| Crystal | Space group | Case | Theory | Result |
|---|---|---|---|---|
| Hf<sub>2</sub>TaSe<sub>6</sub> | - | 2D sheet, +1.6% biaxial strain in its plane | DFT (PBE) | mean distance to the nearest neighbour 2.654 Å; height between the outermost atoms 3.190 Å; shortest distance from Se to its first shell of neighbours 2.626 Å; longest distance from Se to its first shell of neighbours 2.703 Å |
| VNbSe4 | - | sheet, on the lattice of VNbS4 | DFT (LDA) | mean distance to the nearest neighbour 2.461 Å; height between the outermost atoms 3.455 Å; mean distance from the Se site to its 3 nearest neighbours 2.489 Å |
| Pd2NiPtGe4 | Pm | +3% biaxial strain in the (100) plane, other dimensions held | DFT (PBEsol) | mean distance to the nearest neighbour 2.467 Å; shortest distance from Ni to its first shell of neighbours 2.430 Å; longest distance from Ni to its first shell of neighbours 2.592 Å |
| Ru5CuAl6 | Cmmm | -3.6% uniaxial strain along [001], other dimensions held | DFT (PBEsol) | mean distance to the nearest neighbour 2.525 Å; shortest distance from Al to its first shell of neighbours 2.514 Å; longest distance from Al to its first shell of neighbours 3.087 Å |
| In<sub>2</sub>GaN<sub>3</sub> | #156 | -4.5% biaxial strain in the (0001) plane, other dimensions held | DFT (PBEsol) | mean distance to the nearest neighbour 1.990 Å; shortest distance from Ga to its first shell of neighbours 1.879 Å; longest distance from Ga to its first shell of neighbours 1.973 Å |
| B<sub>2</sub>NP | #160 | +2.4% uniaxial strain along [0001], other dimensions held | DFT (PBEsol) | mean distance to the nearest neighbour 1.700 Å; shortest distance from B to its first shell of neighbours 1.599 Å; longest distance from B to its first shell of neighbours 2.010 Å |
| TaPbSe2 | P-6m2 | +2.25% shear strain between [0001] and [1-100] | DFT (PBE) | mean distance to the nearest neighbour 2.729 Å; shortest distance from Se to its first shell of neighbours 2.608 Å; longest distance from Se to its first shell of neighbours 2.610 Å |
| HfZrO<sub>4</sub> | #65 | +3% uniaxial strain along [100], other dimensions held | DFT (PBEsol) | mean distance to the nearest neighbour 2.098 Å; shortest distance from Hf to its first shell of neighbours 2.080 Å; longest distance from Hf to its first shell of neighbours 2.135 Å |